DFT results

Task: estimate the SevenNet-l3i5+D3(BJ) (machine-learned potential) result for Ge2S3H2 (space group R-3) (+1.5% biaxial strain in the (0001) plane) (remark: doubtful: it relaxed to a cell whose proportions differ from the given one's by over 8%).
Answer: energy difference ΔE with respect to the unstrained lattice 0.497 meV atom⁻¹ and ⟨σ∥⟩ (tension positive) 0.247 GPa

Task: estimate the PBEsol result for Sr4PdAu3 (space group Pmm2, no. 25) (ε_[001] = -0.75%, uniaxial).
Answer: energy difference ΔE with respect to the unstrained lattice 0.293 meV atom⁻¹ and uniaxial stress σ (positive in tension) -0.401 GPa

Q: What does HSE06 give for Zr2AgNi3In2 (space group P-4m2, no. 115) (ε_[001] = -3%, uniaxial) (remark: doubtful)?
A: The energy difference ΔE with respect to the unstrained lattice is 4.018 meV atom⁻¹.

Q: What does MACE-MPA-0+D3(BJ) (machine-learned potential) give for As4Te3S3 (space group Cm, no. 8) (+2.4% isotropic strain within the (001) plane)?
A: The energy difference ΔE with respect to the unstrained lattice is 4.338 meV atom⁻¹ and the ⟨σ∥⟩ (tension positive) is 1.094 GPa.

Q: What does GFN1-xTB (tight binding) give for Al2GaPAs2 (space group Imm2, no. 44) (+6.75% shear, axes [100] and [001])?
A: The energy difference ΔE with respect to the unstrained lattice is 13.33 meV atom⁻¹ and the shear stress component is 2.868 GPa.

Task: estimate the BLYP result for Fe5Si (space group P-62m, no. 189) (+1% isotropic strain within the (0001) plane) (remark: doubtful).
Answer: energy difference ΔE with respect to the unstrained lattice 2.208 meV atom⁻¹ and ⟨σ∥⟩ (tension positive) 2.269 GPa

Q: What does r²SCAN give for antifluorite dimagnesium carbide (ε_[111] = +2%, uniaxial)?
A: The energy difference ΔE with respect to the unstrained lattice is 2.362 meV atom⁻¹ and the uniaxial stress σ (positive in tension) is 2.792 GPa.

Task: estimate the r²SCAN result for Mg2Mo4NiRh5 (space group I4/mmm, no. 139) (under biaxial strain of +2% in the (001) plane, other dimensions fixed) (remark: doubtful).
Answer: energy difference ΔE with respect to the unstrained lattice 16.22 meV atom⁻¹